Computed values

## lithium mercury phosphide LiHgP in R3m, No. 160, neutral Li vacancy defect, biaxially strained by +3% in the (111) plane, supercell of 24 atoms, pure-element chemical potentials
DFT-PBE results
remark: doubtful
energy of formation: 1.56 eV

## ZrTiO4 in Pnc2, neutral Ti-on-Zr antisite, 24-atom cell, from the pure elements
PW91 results
remark: doubtful: it includes the strain energy of another functional's geometry
energy of formation: 1.55 eV

## ordered GaSe0.25S0.75 in P3m1, No. 156, neutral Ga self-interstitial, 32-atom supercell, referenced to the pure elements
PBE+D3(BJ) results
energy of formation: 1.69 eV

## ε-TaN in P-62m, No. 189, neutral Ta vacancy defect (3-fold site), 36-atom host supercell, Ta-rich regime
MACE-MPA-0 (machine-learned potential) results
energy of formation: 1.49 eV

## NbSi3C4 in P3m1, No. 156, neutral Si vacancy defect (site 1 of 3), 32-atom supercell, referenced to the pure elements
AM05 results
remark: doubtful: it includes the strain energy of another functional's geometry
energy of formation: 6.79 eV

## α-Si3N4, neutral N vacancy defect (site 1 of 4), 28-atom host supercell, N-rich regime
DFT-PBE results
energy of formation: 5.36 eV

## orthorhombic LiMgN, neutral N vacancy defect, 24-atom supercell, referenced to the pure elements
MACE-MPA-0 (machine-learned potential) results
energy of formation: 3.30 eV

## RbW2O6 in Fm-3m, neutral W interstitial, 36-atom cell, from the pure elements
DFT-PBEsol results
remark: doubtful
energy of formation: 6.79 eV